Simulation summary

1. Mo_6 on clean TiC(100), lowest in energy among the heaped or upright isomers: r²SCAN+rVV10 shortest Mo-Mo distance within the cluster 2.42 Å, shortest distance to a surface C atom 1.98 Å, net Bader charge on the cluster 1.14 e, net Hirshfeld spin moment on the cluster 1.6 μB, adhesion energy against the free cluster frozen in this shape (positive if bound) 13.88 eV